{"formula": "amorphous HfO2 with 6.7 OH/nm²", "case": "HfCl4 adsorbed on a full inhibitor layer of methanethiol (bound by MeSH + OH* → CH3S* + H2O; 3.3 per nm²), less one molecule per cell,, 1.19 nm² cell", "xc": "r2SCAN+rVV10", "remark": "not checked against measurements; one patch of a glass that a learned potential made", "E_ads of the molecule (negative = bound) [eV]": -1.58}